Calculated properties

| Compound | Space group | Theory | Remark | net magnetic moment μ [μB/atom] |
|---|---|---|---|---|
| MoCrLa2O8 | C2 | HSE06 | doubtful | 0.17 |